Dy2O3 (Ia-3), interstitial Cr, with the pure elements as reservoirs; HSE06 (remark: a lower state may be missing; a hybrid suits this metal reservoir poorly; the guest's 4f shell is frozen; not checked against measurements); defect formation energy of the 0 charge state for E_F at the valence band edge: 4.98 eV
monoclinic hafnium oxide (P2_1/c, No. 14), Ni interstitial defect (Ni_i), net spin 0 μB at charge +2 and 1 μB at charge +1; HSE06 (remark: a lower electronic state was found; such energies were too low in their lab check); vertical luminescence energy for conduction-band electron capture, initial defect charge +2: 1.66 eV; E_abs for electron photoemission to the conduction band from q = +1 (vertical): 4.36 eV
precursor complex in the gas-phase ligand metathesis of PtF6 with Al(CH3)2Cl giving PtClF5 and Al(CH3)2F, triplet; ωB97X-D3(BJ); aluminum–fluorine distance for the bond that the reaction forms: 1.84 angstrom; Al–F Mayer BO (bond made in the reaction): 0.60
uncovered (100) face of copper, N atom (in N2; bonded to N, and to Cu of the surface) of reacted N2O (split into N2 (on Cu) and O (on Cu)), coverage 0.99 per nm²; RPBE ΔSCF on r2SCAN+rVV10 geometries (remark: not checked against measurements; other products may be lower); N 1s XPS BE shift (ref. N bonded to N in N2O gas, adsorbate-free surface WF added): -3.49 eV
splitting of the silicon–hydrogen bond of SiH(GeH3)(OH)–H (a cluster mimicking SiGe) by the OH⁻ anion in water, 3 further explicit waters, etchant at 1 mol/L, associative path; ωB97M-V/SMD//B3LYP-D4 (remark: this method missed its lab check); Gibbs free energy of association of the separated reactants into the reactant complex at 25 °C: -13.8 kJ/mol; Gibbs free energy change at 25 °C from the separated reactants to transition state 1 (Si-O bond-forming step): 42.2 kJ/mol; Gibbs energy change from the separated reactants to the first intermediate (adduct) at 25 °C: 1.7 kJ/mol; Gibbs energy at 25 °C of the second transition state, where the silicon–hydrogen bond breaks, referenced to infinitely separated reactants: 41.3 kJ/mol; relative Gibbs energy ΔG of INT2 (bond cleaved, incoming group bound to the central atom, 25 °C, separated reactants as zero): 15.4 kJ/mol; ΔG‡ for H transfer via TS3 measured from the separated reactants at 25 °C: 20.7 kJ/mol
one Zn_N substitutional defect at 2.1 Å depth under the TiN(100) surface; rev-vdW-DF2; vertical position of Zn above the clean surface's outermost atoms: -1.94 angstrom; off-centre displacement of the zinc atom: 0.20 angstrom; distance between Zn and the closest Ti atom: 2.28 angstrom; Bader effective charge of Zn: -0.90 e; largest host-lattice atomic displacement u_max: 0.51 angstrom
wurtzite aluminum nitride (P6_3mc, No. 186), Al vacancy defect adjacent to a Mg substitutional on Al (Vac_Al–Mg_Al), charge 0, spin 1, about Cs symmetry, nucleus: Al with 4 N at 1.83 to 1.89 Å, 1.89 Å from the atom with the most spin, mean of 2 alike; PBEsol on HSE06 geometries (remark: the ground state is unsure; may be spin-contaminated); ²⁷Al C_Q: 4.41 MHz; spin density integrated over the atom's Voronoi cell: 0.002 electrons
a-InGaZnO (In:Ga:Zn = 5:1:6), O atom (neighbours In at 2.03 Å (which has 5 O), In at 2.08 Å (3 O), In at 2.09 Å (5 O); 2.55 Å from the defect) at an O vacancy (charge 0; the missing O was bonded to 3 In; nearest metals In at 1.5 Å, In at 2.2 Å, In at 2.6 Å, In at 3.5 Å and Zn at 3.5 Å); HSE06 ΔSCF on r2SCAN geometries (remark: not checked against measurements; a learned potential made the glass; includes a lasting rearrangement of the glass); O 1s core-level shift (CLS) from the mean O binding energy in the pristine film: -0.32 eV